1. antiperovskite InNNi₃: LDA electronic DOS in a window of about ±0.4 eV centered on the Fermi energy 0.489 states/eV per atom
2. Al₇Y₃Zn₄ (space group P1̄): vdW-DF-cx electronic DOS in a window of about ±0.4 eV centered on the Fermi energy 0.366 states/eV per atom
3. InAl5N5As (space group P3m1), Pb substituting for In, 1 in 4: MS-B86bl electronic DOS in a window of about ±0.4 eV centered on the Fermi energy 0.087 states/eV per atom
4. GaNi₂Ti₂ (space group P4/mbm), neutral Ga-on-Ti antisite defect (Ga_Ti), 30 atoms per supercell: PBEsol electronic DOS in a window of about ±0.4 eV centered on the Fermi energy 0.667 states/eV per atom
5. AgF₆Pd (space group P1̄), Cl-on-F substitution (Cl_F) (site 1 of 6), substitution level 1/36: HSE06 (remark: doubtful: the average over energy may be far from the value at the Fermi level itself, and can even change the other way) electronic DOS in a window of about ±0.4 eV centered on the Fermi energy 0.330 states/eV per atom
6. Ga₅Ti₃ (space group Pmmm), Ta-on-Ti substitution (Ta_Ti) (next to 8 Ga and 4 Ti), substitution level 1/12: r2SCAN+rVV10 electronic DOS in a window of about ±0.4 eV centered on the Fermi energy 0.436 states/eV per atom
7. Co₃Cu₅Ni₂ (space group P3m1), Fe-on-Cu substitution (Fe_Cu) (site 1 of 5), 5% Fe substitution: PBEsol electronic DOS in a window of about ±0.4 eV centered on the Fermi energy 0.822 states/eV per atom, spin polarization near the Fermi level -53.88 %, total magnetization of the cell 26.26 Bohr magnetons, highest spin moment of any atom 2.542 Bohr magnetons
8. AuBaGeZn₂ (space group I4mm): r2SCAN+SOC electronic DOS in a window of about ±0.4 eV centered on the Fermi energy 0.358 states/eV per atom
9. body-centered cubic V, substitutional Bi (Bi_V), substitution level 1/32: PBEsol electronic DOS in a window of about ±0.4 eV centered on the Fermi energy 1.428 states/eV per atom
10. Ga₂GeSr₂ (space group C2/m), neutral native Sr interstitial (Srᵢ), 30 atoms per supercell: HSE12s electronic DOS in a window of about ±0.4 eV centered on the Fermi energy 0.300 states/eV per atom
11. HfRuSc₄ (space group P4/mmm): PBEsol electronic DOS in a window of about ±0.4 eV centered on the Fermi energy 1.074 states/eV per atom
12. CoCu (space group P3m1): HSE12s (remark: doubtful: the cells may be in different spin or electronic states, so their differences needn't come from the stated change) electronic DOS in a window of about ±0.4 eV centered on the Fermi energy 0.239 states/eV per atom, spin polarization near the Fermi level -4.84 %, highest spin moment of any atom 2.470 Bohr magnetons
13. Y8Pt3PSe4 (space group R-3m), neutral Se vacancy (site 2 of 2), 32-atom cell: HSE06 electronic DOS in a window of about ±0.4 eV centered on the Fermi energy 0.570 states/eV per atom
14. HfN₅Ti₅ (space group C2/m), Zr-on-Ti substitution (Zr_Ti) (site 1 of 3), 20% Zr substitution: OFR2 electronic DOS in a window of about ±0.4 eV centered on the Fermi energy 0.437 states/eV per atom
15. Ge₃Y₂ (space group Immm), neutral native Y interstitial (Yᵢ), 25 atoms per supercell: LDA electronic DOS in a window of about ±0.4 eV centered on the Fermi energy 0.466 states/eV per atom
16. As₂Ga₃P (space group C2/m): PBEsol electronic DOS in a window of about ±0.4 eV centered on the Fermi energy 0.470 states/eV per atom, Hill-averaged shear modulus GH 29.28 GPa, E_Hill 78.99 GPa, Poisson's ratio νH in the Hill approximation 0.349, longitudinal wave velocity of the polycrystalline aggregate 4.574 km/s, isotropic aggregate VS 2.204 km/s
17. CuIn₃La₃Rh₂ (space group P31m), neutral In-on-La antisite defect (In_La), 27 atoms per supercell: PBEsol electronic DOS in a window of about ±0.4 eV centered on the Fermi energy 0.619 states/eV per atom
18. Co₂FeGa₂Ir₂Mn (space group P4̄m2): r²SCAN electronic DOS in a window of about ±0.4 eV centered on the Fermi energy 0.414 states/eV per atom, spin polarization near the Fermi level 10.66 %, highest spin moment of any atom 3.467 Bohr magnetons
19. Nb₆PtV (space group I4/mmm): GAM electronic DOS in a window of about ±0.4 eV centered on the Fermi energy 0.984 states/eV per atom
20. Pd₂PtZr (space group P4/mmm): PBEsol electronic DOS in a window of about ±0.4 eV centered on the Fermi energy 0.476 states/eV per atom
21. Ac₂CoCuO₆ (space group C2/m), neutral O monovacancy (V_O) (site 1 of 2), 40 atoms per supercell: r²SCAN (remark: doubtful) electronic DOS in a window of about ±0.4 eV centered on the Fermi energy 0.220 states/eV per atom, spin polarization near the Fermi level -7.60 %, total magnetization of the cell 4.005 Bohr magnetons, highest spin moment of any atom 2.226 Bohr magnetons
22. BiCoLa₄Sn (space group P2₁/m), neutral Sn monovacancy (V_Sn), 28 atoms per supercell: r²SCAN electronic DOS in a window of about ±0.4 eV centered on the Fermi energy 0.704 states/eV per atom
23. Zr6SiGe5 (space group C2): TPSS electronic DOS in a window of about ±0.4 eV centered on the Fermi energy 0.370 states/eV per atom
24. NiAs-type SnCu (space group P63/mmc), Pd substituting for Sn, 25% Pd: HISS electronic DOS in a window of about ±0.4 eV centered on the Fermi energy 0.344 states/eV per atom